1. triclinic C12H9Br2IN2Zn (P-1): DFT-HSE06 theoretical minimum direct band gap 2.63 eV, theoretical SOC-corrected band gap 2.56 eV, theoretical smallest same-k valence-to-conduction gap with SOC 2.56 eV
2. trigonal KAgTeCl6 (P312): DFT-HSE06 theoretical minimum direct band gap 3.69 eV, theoretical SOC-corrected band gap 3.26 eV, theoretical smallest same-k valence-to-conduction gap with SOC 3.29 eV
3. monoclinic TlAgZrSeS2 (P21/m): r2SCAN + SOC hole-band spin splitting 0.00 meV, valence-band spin-splitting strength αv 0.00 eV Å, SOC-induced conduction-band spin splitting 0.00 meV, SOC-induced spin-splitting parameter α (conduction band) 0.00 eV Å
4. Zr2MnGa (P4/mmm): DFT-r2SCAN Re(ε) at 633 nm -3.6, Im(ε) at 633 nm 21